DFT results

single gas-phase pair of neutral Mg and Cu atoms, collision: head-on, energy: CM frame, electronic state: lowest found | scalar-relativistic ωB97M-V (remark: not checked against measurements) | internuclear separation at closest approach for E = 1000 eV 0.4401 Å | internuclear separation at closest approach for E = 3000 eV 0.2909 Å
pair of neutral Ru atoms in vacuum, collision: head-on, energy: CM frame, electronic state: lowest found | scalar-relativistic ωB97M-V (remark: not checked against measurements) | internuclear separation at closest approach for E = 1 eV 1.674 Å | internuclear separation at closest approach for E = 3 eV 1.613 Å | internuclear separation at closest approach for E = 10 eV 1.490 Å | internuclear separation at closest approach for E = 30 eV 1.330 Å | internuclear separation at closest approach for E = 100 eV 1.116 Å | internuclear separation at closest approach for E = 300 eV 0.907 Å
single gas-phase pair of neutral Pd and Hf atoms, collision: head-on, energy: CM frame, electronic state: lowest found | scalar-relativistic PBE0 (remark: not checked against measurements; lacks spin-orbit coupling, which matters here) | internuclear separation at closest approach for E = 1 eV 1.804 Å | internuclear separation at closest approach for E = 3 eV 1.732 Å | internuclear separation at closest approach for E = 10 eV 1.589 Å | internuclear separation at closest approach for E = 30 eV 1.403 Å | internuclear separation at closest approach for E = 100 eV 1.164 Å
single gas-phase pair of neutral Li and Sc atoms, collision: head-on, energy: CM frame, electronic state: lowest found | scalar-relativistic MP2 (remark: not checked against measurements) | internuclear separation at closest approach for E = 1 eV 2.032 Å | internuclear separation at closest approach for E = 3 eV 1.583 Å | internuclear separation at closest approach for E = 10 eV 1.194 Å | internuclear separation at closest approach for E = 30 eV 0.925 Å | internuclear separation at closest approach for E = 100 eV 0.635 Å | internuclear separation at closest approach for E = 300 eV 0.4192 Å
an isolated pair of neutral S and Hf atoms, lowest electronic state found, head-on collision, by centre-of-mass energy | scalar-relativistic r2SCAN (remark: not checked against measurements) | internuclear separation at closest approach for E = 1000 eV 0.575 Å | internuclear separation at closest approach for E = 3000 eV 0.4064 Å
single gas-phase pair of neutral Al and Rh atoms, collision: head-on, energy: CM frame, electronic state: lowest found | scalar-relativistic CCSD(T) (remark: not checked against measurements) | internuclear separation at closest approach for E = 1000 eV 0.518 Å | internuclear separation at closest approach for E = 3000 eV 0.3482 Å
an isolated pair of neutral Fe and Rh atoms, lowest electronic state found, head-on collision, by centre-of-mass energy | scalar-relativistic Hartree-Fock (remark: not checked against measurements) | internuclear separation at closest approach for E = 3000 eV 0.4242 Å
single gas-phase pair of neutral C and P atoms, collision: head-on, energy: CM frame, electronic state: lowest found | scalar-relativistic Hartree-Fock (remark: not checked against measurements) | internuclear separation at closest approach for E = 1000 eV 0.2968 Å | internuclear separation at closest approach for E = 3000 eV 0.1669 Å
an isolated pair of neutral Cr and Nb atoms, lowest electronic state found, head-on collision, by centre-of-mass energy | scalar-relativistic MP2 (remark: not checked against measurements) | internuclear separation at closest approach for E = 100 eV 0.986 Å | internuclear separation at closest approach for E = 300 eV 0.794 Å | internuclear separation at closest approach for E = 1000 eV 0.585 Å | internuclear separation at closest approach for E = 3000 eV 0.4048 Å
single gas-phase pair of neutral B and Si atoms, collision: head-on, energy: CM frame, electronic state: lowest found | scalar-relativistic PBE0 (remark: not checked against measurements) | internuclear separation at closest approach for E = 1000 eV 0.2682 Å | internuclear separation at closest approach for E = 3000 eV 0.1447 Å
an isolated pair of neutral C and Mg atoms, lowest electronic state found, head-on collision, by centre-of-mass energy | scalar-relativistic ωB97M-V (remark: not checked against measurements) | internuclear separation at closest approach for E = 1000 eV 0.2704 Å | internuclear separation at closest approach for E = 3000 eV 0.147 Å
single gas-phase pair of neutral Ni and Ge atoms, collision: head-on, energy: CM frame, electronic state: lowest found | scalar-relativistic r2SCAN (remark: not checked against measurements) | internuclear separation at closest approach for E = 1000 eV 0.554 Å | internuclear separation at closest approach for E = 3000 eV 0.3892 Å
single gas-phase pair of neutral Os and Au atoms, collision: head-on, energy: CM frame, electronic state: lowest found | scalar-relativistic MP2 (remark: not checked against measurements; lacks spin-orbit coupling, which matters here; less sure, as one determinant describes the pair poorly) | internuclear separation at closest approach for E = 1 eV 2.006 Å | internuclear separation at closest approach for E = 3 eV 1.908 Å
single gas-phase pair of neutral H and Pb atoms, collision: head-on, energy: CM frame, electronic state: lowest found | scalar-relativistic LDA (remark: not checked against measurements) | internuclear separation at closest approach for E = 300 eV 0.3869 Å | internuclear separation at closest approach for E = 1000 eV 0.2305 Å | internuclear separation at closest approach for E = 3000 eV 0.1341 Å
single gas-phase pair of neutral Ge and Kr atoms, collision: head-on, energy: CM frame, electronic state: lowest found | scalar-relativistic MP2 (remark: not checked against measurements) | internuclear separation at closest approach for E = 1 eV 2.275 Å | internuclear separation at closest approach for E = 3 eV 2.001 Å | internuclear separation at closest approach for E = 10 eV 1.682 Å | internuclear separation at closest approach for E = 30 eV 1.393 Å | internuclear separation at closest approach for E = 100 eV 1.081 Å | internuclear separation at closest approach for E = 300 eV 0.827 Å
single gas-phase pair of neutral Se and Zr atoms, collision: head-on, energy: CM frame, electronic state: lowest found | scalar-relativistic MP2 (remark: not checked against measurements) | internuclear separation at closest approach for E = 1 eV 1.768 Å | internuclear separation at closest approach for E = 3 eV 1.717 Å | internuclear separation at closest approach for E = 10 eV 1.595 Å | internuclear separation at closest approach for E = 30 eV 1.404 Å | internuclear separation at closest approach for E = 300 eV 0.864 Å | internuclear separation at closest approach for E = 1000 eV 0.622 Å
an isolated pair of neutral S and Pt atoms, lowest electronic state found, head-on collision, by centre-of-mass energy | scalar-relativistic LDA (remark: not checked against measurements; lacks spin-orbit coupling, which matters here) | internuclear separation at closest approach for E = 1 eV 1.566 Å | internuclear separation at closest approach for E = 3 eV 1.526 Å | internuclear separation at closest approach for E = 10 eV 1.424 Å | internuclear separation at closest approach for E = 30 eV 1.265 Å | internuclear separation at closest approach for E = 100 eV 1.042 Å
single gas-phase pair of neutral C and Mn atoms, collision: head-on, energy: CM frame, electronic state: lowest found | scalar-relativistic ωB97M-V (remark: not checked against measurements) | internuclear separation at closest approach for E = 1000 eV 0.3328 Å | internuclear separation at closest approach for E = 3000 eV 0.2055 Å
single gas-phase pair of neutral He and Ar atoms, collision: head-on, energy: CM frame, electronic state: lowest found | scalar-relativistic ωB97M-V (remark: the same calculation in r2SCAN missed its lab check on noble gases' repulsion below 80 eV) | internuclear separation at closest approach for E = 1 eV 1.873 Å | internuclear separation at closest approach for E = 3 eV 1.576 Å | internuclear separation at closest approach for E = 10 eV 1.223 Å | internuclear separation at closest approach for E = 30 eV 0.859 Å | internuclear separation at closest approach for E = 100 eV 0.547 Å | internuclear separation at closest approach for E = 300 eV 0.3588 Å
single gas-phase pair of neutral As and Se atoms, collision: head-on, energy: CM frame, electronic state: lowest found | scalar-relativistic r2SCAN (remark: not checked against measurements) | internuclear separation at closest approach for E = 1000 eV 0.602 Å | internuclear separation at closest approach for E = 3000 eV 0.4189 Å
single gas-phase pair of neutral Xe and Ir atoms, collision: head-on, energy: CM frame, electronic state: lowest found | scalar-relativistic LDA (remark: not checked against measurements; lacks spin-orbit coupling, which matters here) | internuclear separation at closest approach for E = 1 eV 2.047 Å | internuclear separation at closest approach for E = 3 eV 1.940 Å | internuclear separation at closest approach for E = 10 eV 1.754 Å | internuclear separation at closest approach for E = 30 eV 1.532 Å | internuclear separation at closest approach for E = 100 eV 1.267 Å
single gas-phase pair of neutral Mn and Au atoms, collision: head-on, energy: CM frame, electronic state: lowest found | scalar-relativistic PBE0 (remark: not checked against measurements) | internuclear separation at closest approach for E = 1000 eV 0.649 Å | internuclear separation at closest approach for E = 3000 eV 0.4698 Å
an isolated pair of neutral Cl and Te atoms, lowest electronic state found, head-on collision, by centre-of-mass energy | scalar-relativistic PBE0 (remark: not checked against measurements) | internuclear separation at closest approach for E = 1 eV 1.837 Å | internuclear separation at closest approach for E = 3 eV 1.762 Å | internuclear separation at closest approach for E = 10 eV 1.608 Å | internuclear separation at closest approach for E = 30 eV 1.399 Å | internuclear separation at closest approach for E = 100 eV 1.113 Å | internuclear separation at closest approach for E = 300 eV 0.836 Å
single gas-phase pair of neutral Mn and Y atoms, collision: head-on, energy: CM frame, electronic state: lowest found | scalar-relativistic PBE0 (remark: not checked against measurements) | internuclear separation at closest approach for E = 1 eV 1.889 Å | internuclear separation at closest approach for E = 3 eV 1.684 Å | internuclear separation at closest approach for E = 10 eV 1.460 Å | internuclear separation at closest approach for E = 30 eV 1.246 Å | internuclear separation at closest approach for E = 100 eV 1.006 Å | internuclear separation at closest approach for E = 300 eV 0.800 Å